First-principles data

Ru3BeGaSi in P3m1 by DFT (r2SCAN) => ρ 9.27 g/cm^3, energy above the convex hull of competing phases 63 meV/atom, crystal binding energy relative to isolated atoms 5.46 eV per atom, density of states at the Fermi energy 0.72 per eV per atom
BaLaAlHfO6 in F-43m by DFT (r2SCAN) => E_f -3.54 eV per atom
Na₂Zr₆Ta₃C₆O₆ in C2/m, No. 12 by DFT (r2SCAN) => calculated bandgap energy 0.00 eV
Li18Cd11Sn10S38 in P1, (-111) surface by DFT (r2SCAN) => E_surf 0.27 J m-2
Mo₂CoGa₃ in P4₁32, No. 213, (311) surface, slab: large by DFT (r2SCAN) => energy of carbon adsorption with the regularized-restored SCAN (r²SCAN) functional 1.45 eV, energy of oxygen adsorption with the regularized-restored SCAN (r²SCAN) functional -1.05 eV, r2SCAN-calculated ΔΔE_ads(C − O) 2.50 eV
K₂SnS₃ in Pnma, No. 62 by DFT (r2SCAN) => ρ 2.81 g/cm^3, energy above the convex hull of competing phases 34 meV/atom, crystal binding energy relative to isolated atoms 3.35 eV per atom
CaMg₂Pt in Pnma, No. 62, neutral magnesium vacancy by DFT (r2SCAN) => vacancy-induced change in total magnetic moment 0.00 Bohr magnetons
LaBiGeO₆ in P312, No. 149 by DFT (r2SCAN) => shear modulus G 55 GPa, Young's modulus (Y) 146 GPa
Sr₄SnN₄ in P1̄, No. 2, sodium on the strontium site by the study of a defect (r²SCAN, against HSE06's band edges) => formation energy of the defect with the Fermi level at mid-gap, under growth conditions that favour it 1.39 eV
HfTa₂C₂ in R3̄m, No. 166 by DFT (PBEsol) => magnetic moment per atom 0.00 μ_B/atom
BiAsSe₃ in P2₁/c, No. 14 by r²SCAN+D4 => bulk modulus 21 GPa
LiCuI₂ in I4̄2d, No. 122, (100) surface by r²SCAN+rVV10 => E_surf 0.24 J m-2